DFT results

compound & system & method & Bader charge of the reacting W atom at the transition state [e] & Bader charge of the reacting C atom at the transition state [e] & Bader charge of the reacting H atom at the transition state [e] \\
\hline
clean tungsten (110) surface & reaction Ru(acac)2(CO)2 → C12H13O6Ru* + H* (by C-H scission; Ru(acac)2(CO)2 = bis(acetylacetonato)dicarbonylruthenium), surface cell area 1.48 nm² & r²SCAN+rVV10 & 0.23 & -0.16 & -0.12 \\